formula & theory & calculated band gap [eV] & measured \\
\hline
gallium(III) antimonide (GaSb) & HSEsol & 0.89 & band gap = 0.67 eV (zincblende, 300 K) \\